{"formula": "Ga3Al3NAs5", "sg": "Pm", "case": "neutral As vacancy (site 4 of 5), 24-atom cell", "xc": "vdW-DF3-opt1", "density of states within about 0.4 eV of the Fermi energy [states/eV per atom]": 0.116}
{"formula": "Na2MgSnSe4", "sg": "I-4", "case": "(100) surface, 6.9 Å film", "xc": "HSE06", "calculated lowest direct band-gap energy E_dir [eV]": 2.784}
{"formula": "W2GeSi3", "sg": "P2_1/m, #11", "case": "aluminum replacing germanium (AlGe), substituted fraction x = 1/4", "xc": "optB88-vdW", "remark": "doubtful: it includes the strain energy of another functional's geometry", "substitution energy E_sub [eV]": -0.90}
{"formula": "ZrZn3", "sg": "P6_3/mmc, #194", "case": "scandium replacing zirconium (ScZr), substituted fraction x = 1/6", "xc": "r2SCAN", "substitution energy E_sub [eV]": -0.09}
{"formula": "Ru3CuAl2", "sg": "P-3m1", "xc": "HSE06", "remark": "doubtful: it includes the strain energy of another functional's geometry", "ΔE_f [eV per atom]": -0.33}
{"formula": "Sr3CaHf4O12", "sg": "Pm, #6", "case": "lutetium replacing hafnium (LuHf) (site 2 of 2), substituted fraction x = 1/8", "xc": "r2SCAN", "total magnetization of the cell [μ_B]": 0.965, "highest spin magnetic moment among all atomic sites [μ_B]": 0.121}
{"formula": "Li3AgHg2Si2Se8", "sg": "P1, #1", "xc": "HSE06", "remark": "doubtful: it includes the strain energy of another functional's geometry", "ΔE_mix vs. Pmn21 Li2HgSiSe4 and Pmn21 Ag2HgSiSe4 [meV atom⁻¹]": -0.234}
{"formula": "BaRh2Zn", "sg": "R-3m, #166", "case": "silver replacing rhodium (AgRh), doped with 25% silver", "xc": "TM", "density of states within about 0.4 eV of the Fermi energy [states/eV per atom]": 0.616}